Computed values

KCaIrH6 (F-43m) | PBEsol | lowest optical phonon frequency at Γ (imaginary shown as negative): 129.4 cm^-1 | average high-frequency dielectric constant: 3.844 | long-wavelength index of refraction (isotropic average): 1.961 | birefringence (ne − no): 0.000